Calculated properties

Calculations on rearranged OH-terminated amorphous InGaZnO4 with 6.9 OH/nm² replaced by Cl (1.16 nm² surface cell) with r2SCAN+rVV10 (remark: a rebuilt layer, which a real surface needn't reach; from a provisional projection; one patch of a glass that a learned potential made) yield a mean ICOHP of the intact In–O back bonds before modification, for surface In bonded to 3 Cl of the added atoms of -3.19 eV and a final-state average ICOHP of the unbroken back bonds to O of surface In atoms having 3 added Cl neighbors of -3.19 eV.
Calculations on F-substituted a-HfO2 (initially bare, 2.5 O nm⁻² replaced, 2 F for each) (1.20 nm² surface cell) with r2SCAN+rVV10 (remark: a rebuilt layer, which a real surface needn't reach; from a provisional projection; one patch of a glass that a learned potential made) yield a mean ICOHP of the intact Hf–O back bonds before modification, for surface Hf bonded to 1 F of the added atoms of -4.60 eV and a final-state average ICOHP of the unbroken back bonds to O of surface Hf atoms having 1 added F neighbors of -4.56 eV.